Within DFT (PBEsol), tetragonal Cs2IF in P4/mmm is found to have a G_VRH of 5.77 GPa, a Young's modulus (Voigt–Reuss–Hill average) of 14.94 GPa, a maximum phonon frequency at Γ (simulation cell) of 105.5 cm-1, a Poisson's ratio (Voigt–Reuss–Hill average) of 0.294, a speed of sound (longitudinal, polycrystalline) of 2.305 km/s and a S-wave velocity of the polycrystalline material of 1.245 km/s.

tetragonal Sr2PtH4 in I4/mmm (-1% equibiaxial strain in (001)) was studied in LDA+SOC, where its lowest zone-center optical phonon frequency (negative if imaginary) equals 93.33 cm-1.

monoclinic NaAl2S3I in Cm (-2.25% equibiaxial strain in (001)) was studied in DFT (PBEsol), where its volume equals 25.4 Å^3/atom.

Zn5CdS4Te2 in Cm was studied in WC, where its electron effective mass m* equals 0.12 mₑ.

LiY2AuO2Te2 in P-4m2 was studied in hybrid DFT (HSE06), where its calculated bandgap energy equals 1.38 eV.

rhombohedral NaPt2Se3 in R-3m was studied in DFT (r2SCAN), where its hole effective mass (harmonic mean over directions) equals 0.698 mₑ.

Ta3Cu2 in I4/mmm (on the lattice of V3Cu2) was studied in DFT (r2SCAN), where its lowest zone-center optical phonon frequency (negative if imaginary) equals 130.8 cm-1.

Within DFT (PBEsol), cubic LiZrRhSi in F-43m is found to have an elastic modulus C44 of 101.3 GPa, a Poisson's ratio (Voigt–Reuss–Hill average) of 0.290, a speed of sound (longitudinal, polycrystalline) of 6.257 km/s, a S-wave velocity of the polycrystalline material of 3.405 km/s and a Θ_D (elastic) of 465.4 K.

Within hybrid DFT (HSE06), Ag2Al2SeS3 in C2 is found to have a ρ of 4.160 g/cm³, a mean nearest-neighbour (NN) spacing of 2.355 Å, a lattice parameter a of 11.96 Å, a unit-cell edge length b of 5.769 Å, a unit-cell edge length c of 5.851 Å and an interaxial angle β in the conventional cell of 118.4 °.

CsKAgSb in Ama2 was studied in DFT (PBEsol), where its electron effective mass m* equals 0.63 mₑ.

Within DFT (PBEsol), rhombohedral KF3 in R-3m (remark: doubtful) is found to have an electron effective mass m* of 2.76 mₑ.

monoclinic Si2SnGe in Cc (ε_[001] = +2%, uniaxial) was studied in GFN1-xTB (tight binding), where its strain energy equals 2.864 meV per atom and its stress along the uniaxial loading direction (positive for tension) equals 1.872 GPa.

Within HISS, rhombohedral HfGeS2 in R-3m (remark: without LO-TO splitting) is found to have a highest Γ-point phonon frequency of 367 cm-1.

Within DFT (r2SCAN), trigonal SrSn2Te3 in P-3m1 is found to have a volume of 34.5 Å^3/atom.

Within PBEsol0, trigonal HfZr4S3Se7 in P3m1 (ε_[11-20] = +1%, uniaxial) is found to have a calculated bandgap energy of 1.60 eV.

orthorhombic WGeSi in Fdd2 was studied in DFT (PBEsol), where its electronic density of states near the Fermi level (within about 0.2 eV) equals 0.403 states/eV per atom, its G_VRH equals 101.3 GPa, its Young's modulus (Voigt–Reuss–Hill average) equals 261.7 GPa, its unscreened plasma energy averaged over polarisation directions equals 3.468 eV, its orientationally averaged ρλ figure of merit equals 18.52 10⁻¹⁶ Ω m² and its Poisson's ratio (Voigt–Reuss–Hill average) equals 0.291.

Au2Hg2Sc2TeS5 in P1 was studied in WC, where its calculated smallest direct gap equals 1.596 eV.

rhombohedral SrNiCuZn in R3m was studied in DFT (PBEsol), where its electronic density of states near the Fermi level (within about 0.2 eV) equals 0.481 states/eV per atom, its Fermi velocity averaged over the Fermi surface equals 5.024 10⁵ m/s, its G_VRH equals 28.33 GPa, its Young's modulus (Voigt–Reuss–Hill average) equals 73.87 GPa, its elastic modulus C11 equals 145.9 GPa and its elastic modulus C12 equals 62.41 GPa.

rhombohedral In3Ga2P4Sb in R3m (-0.8% equibiaxial strain in (0001)) was studied in N12, where its lowest zone-center optical phonon frequency (negative if imaginary) equals 26.69 cm-1.

Within DD-RSH-CAM, cubic Rb4ClBr3 in Pm-3m is found to have a calculated smallest direct gap of 7.879 eV.

chalcopyrite ZnGeAs2 in I-42d (+3.6% biaxial strain in the (110) plane, other dimensions held) was studied in r2SCAN+D3(BJ), where its strain energy equals 29.43 meV per atom and its average in-plane stress (tensile positive) equals 5.440 GPa.

monoclinic lead oxalate in C2/c (in the unit cell of SnC2O4) was studied in rVV10, where its calculated smallest direct gap equals 2.870 eV.

SnHgS2 in P3m1 was studied in DFT (PBEsol), where its ρ equals 6.025 g/cm³, its mean nearest-neighbour (NN) spacing equals 2.785 Å, its lattice parameter a equals 3.625 Å and its average Sn-site bond length (6 nearest neighbors) equals 2.569 Å.

monoclinic Ca6S5Se in C2/m (pressurized to 4 GPa) was studied in r2SCAN+D3(BJ)-ATM, where its volume equals 21.9 Å^3/atom.

Within MACE-MPA-0 (machine-learned potential), Rb6Cl2IBr3 in C2 is found to have a S-wave velocity of the polycrystalline material of 1.427 km/s and a Θ_D (elastic) of 135.9 K.

Within AM05, Cs2SnH6 in Fm-3m is found to have an electron effective mass m* of 0.45 mₑ.

Within hybrid DFT (HSE06), orthorhombic TiCoZn in Cmcm (in the unit cell of ZrCoZn) is found to have a lowest zone-center optical phonon frequency (negative if imaginary) of 57.70 cm-1.

Within DFT (r2SCAN), hexagonal Ti4SeS in P-6m2 is found to have a ρ of 4.990 g/cm³, a mean nearest-neighbour (NN) spacing of 2.532 Å, a lattice parameter a of 3.241 Å, a unit-cell edge length c of 11.07 Å and a mean radius of the first coordination shell around the titanium site of 2.875 Å.

orthorhombic NaSrZnBi in Imm2 was studied in r2SCAN+D4, where its volume equals 29.4 Å^3/atom.

trigonal BaIrRhO6 in P312 was studied in DFT (r2SCAN), where its E_form equals -1.39 eV/atom.

cubic aluminum monoselenide in Fm-3m was studied in r2SCAN+SOC, where its electronic density of states near the Fermi level (within about 0.4 eV) equals 0.396 states/eV per atom.

trigonal MgLaAg2Hg2 in P-3m1 was studied in PET-MAD-S 1.6 (machine-learned potential), where its volume equals 22.9 Å^3/atom.